α-quartz SiO2(10-10) with 7.6 vicinal silanols per nm², ordered monolayer of the silanetriol C10H7F17O3Si (O-H* + R-Si(OH)3 → O-Si(OH)2R* + H2O, R = 1H,1H,2H,2H-perfluorodecyl), packing density 2.55 molecules/nm², 2 per supercell
functional: rev-vdW-DF2
remark: this kind of calculation missed its lab check; such tilts were far too large; the silanes aren't cross-linked
average tilt of the tails away from the perpendicular to the surface: 43.5 degrees

bare NiAl(110), ordered monolayer of the phosphonic acid C18H39O3P (R-PO(OH)2 → RPO3H* + ½ H2, R = octadecyl), 3.46 molecules per nm², 2 per cell
functional: rev-vdW-DF2
remark: this kind of calculation missed its lab check; such tilts were far too large
average tilt of the tails away from the perpendicular to the surface: 53.5 degrees

clean TiN(100), ordered monolayer of the phosphonic acid C6H2F5O3P (R-PO(OH)2 → RPO3H* + ½ H2, R = pentafluorophenyl), packing density 3.2 molecules/nm², 2 per supercell
functional: rev-vdW-DF2
remark: this kind of calculation missed its lab check; such tilts were far too large
average tilt of the tails away from the perpendicular to the surface: 42 degrees

bare AlN(10-10), ordered monolayer of the thiol C11H25NS (R-SH → RS* + H*, R = 11-aminoundecyl, H* on a surface anion), 4.32 molecules per nm², 2 per cell
functional: rev-vdW-DF2
remark: this kind of calculation missed its lab check; such tilts were far too large
average tilt of the tails away from the perpendicular to the surface: 39 degrees

pristine Re(0001), ordered monolayer of the carboxylic acid C13H26O2 (R-COOH → RCOO* + ½ H2, R = dodecyl), packing density 4.36 molecules/nm², 2 per supercell
functional: rev-vdW-DF2
remark: this kind of calculation missed its lab check; such tilts were far too large
average tilt of the tails away from the perpendicular to the surface: 41.5 degrees

unpassivated θ-TaN(0001), Ta-terminated, ordered monolayer of the amine C4H11N (R-NH2 → RNH2*, R = butyl), packing density 5.38 molecules/nm², 2 per supercell
functional: rev-vdW-DF2
remark: this kind of calculation missed its lab check; such tilts were far too large
average tilt of the tails away from the perpendicular to the surface: 24 degrees

pristine Cu(100), ordered monolayer of the carboxylic acid C8H8O2 (R-COOH → RCOO* + ½ H2, R = benzyl), packing density 4.51 molecules/nm², 2 per supercell
functional: rev-vdW-DF2
remark: this kind of calculation missed its lab check; such tilts were far too large
average tilt of the tails away from the perpendicular to the surface: 38.5 degrees

clean wurtzite ZnO(10$\bar{1}$0) slab, ordered monolayer of the thiol C7H8S (R-SH → RS* + H*, R = benzyl, H* on a surface anion), packing density 3.98 molecules/nm², 2 per supercell
functional: rev-vdW-DF2
remark: this kind of calculation missed its lab check; such tilts were far too large
average tilt of the tails away from the perpendicular to the surface: 37.5 degrees